At the r²SCAN level, a Ga atom (neighbours O at 1.81, 1.82 and 1.92 Å; H at 1.66 Å; nearest metal Zn at 3.05 Å; 1.66 Å from the defect) at an O vacancy holding two H (charge 0; as two H on metals; the missing O was bonded to 2 In and 1 Ga; nearest metals Ga at 1.9 Å, In at 2.0 Å, In at 2.5 Å, Zn at 3.1 Å and Ga at 3.4 Å) in amorphous InGaZnO4 (cooled at 3 K/ps) (remark: such values missed their lab check; a learned potential made the glass) shows a ⁷¹Ga NMR quadrupolar coupling parameter C_Q of -17.6 MHz and an electric-field-gradient (EFG) asymmetry η of 0.47.